Simulation summary

Calculations on VLiF₃ in R32 with r2SCAN+rVV10, fully quasi-harmonic yield a mean linear thermal expansion at 300 K in the full quasi-harmonic approximation by r2SCAN of 22.8 10⁻⁶/K. Calculations on PtHgCl₆ in R3̄ with r2SCAN+rVV10, fully quasi-harmonic yield a mean linear thermal expansion at 300 K in the full quasi-harmonic approximation by r2SCAN of 18.8 10⁻⁶/K. With r2SCAN, fully quasi-harmonic, we obtain for Th₅Gd₂O₁₃ in P1 a mean linear thermal expansion at 300 K in the full quasi-harmonic approximation by r2SCAN of 8.9 10⁻⁶/K. Calculations on Mg2Fe(CN)6 in P-31m with DFT (r2SCAN) yield a mean linear thermal expansion at 300 K in the full quasi-harmonic approximation by r2SCAN of 9.7 10⁻⁶/K and a share of the other modes' expansion at 300 K that stiffening modes cancel, by r2SCAN of 8 %.